| Crystal | Symmetry | Theory | Remark | E_form [eV atom⁻¹] |
|---|---|---|---|---|
| Ca2Mg4AsBi3 | Cm | DFT (LDA) | - | -0.70 |
| Zr10AlIn6Sn | P-31m | DFT (r2SCAN) | - | -0.42 |
| Sr3CoRhO6 | C2/c | PBE+U | - | -2.36 |
| Hf3AlC2 MAX phase | P63/mmc | r²SCAN+SOC | - | -0.94 |
| yttrium palladium borocarbide | I4/mmm | PET-OMat-S (machine-learned potential) | - | -0.53 |
| WSn2 | P6422 | DFT-PBE | - | 0.51 |
| Mg4SnSiO8 | F-43m | MACE-MPA-0 (machine-learned potential) | - | -2.62 |
| molybdenum monophosphide | P-6m2 | SCAN | - | -0.66 |
| In5P2As2Sb | R3m | revPBE | doubtful: it includes the strain energy of another functional's geometry | -0.16 |
| RhPtGa2 | P4/mmm | DFT-PBEsol | - | -0.59 |
| K2SeBr6 | Fm-3m | PET-OMat-S (machine-learned potential) | - | -1.04 |
| AuCu4 | R-3m | DFT-PBE | - | 0.05 |